hexagonal MoW2TaP4 [P-6m2, no. 187]
functional: DFT (PBEsol)
bulk elastic modulus: 241 GPa

trigonal In2ZnLa3 [P-3m1, no. 164]
functional: MACE-MPA-0 (machine-learned potential)
bulk elastic modulus: 47 GPa

tetragonal GaRh2BaAs [I4mm, no. 107]
functional: DFT (PBEsol)
bulk elastic modulus: 72 GPa

tetragonal BiSr4Li4Sb3 [I4mm, no. 107]
functional: PET-MAD-S 1.6 (machine-learned potential)
bulk elastic modulus: 33 GPa

monoclinic Zn3SiGe2P6 [C2, no. 5]
functional: DFT (PBEsol)
bulk elastic modulus: 87 GPa

rhombohedral ThOHCl [R-3m, no. 166]
functional: MACE-MPA-0+D3(BJ) (machine-learned potential)
bulk elastic modulus: 62 GPa

Au5In [P2/m]
functional: DFT (PBEsol)
bulk elastic modulus: 152 GPa

trigonal Ti2TaO6 [P-31m, no. 162]
functional: DFT (PBEsol)
bulk elastic modulus: 246 GPa

orthorhombic Sn2Al2GaRhSc3 [Amm2, no. 38]
functional: PET-OMat-S (machine-learned potential)
bulk elastic modulus: 83 GPa

monoclinic CdAt2 [C2/m, no. 12]
functional: r2SCAN+rVV10
bulk elastic modulus: 19 GPa

trigonal Pt2La2SbP [P3m1, no. 156]
functional: PET-OMat-S (machine-learned potential)
bulk elastic modulus: 93 GPa

tetragonal K4Mg4As2BiSb [I4mm, no. 107]
functional: HSE06 hybrid DFT
bulk elastic modulus: 25 GPa